Within HISS, VPt2S6 (space group R-3) (spins alternating (10-11) planes) (remark: doubtful: it includes the strain energy of another functional's geometry) is found to have an energy relative to the ferromagnetic start of -86.74 meV per V atom.
Within LAK, stibivanite (Sb2VO5) (space group #15) (NSP calculation) (remark: doubtful: it includes the strain energy of another functional's geometry) is found to have an energy relative to the ferromagnetic start of 594.6 meV per V atom.